When MnNiSeTe (P3m1) is calculated with PBEsol, the net moment is 0.80 μB per atom.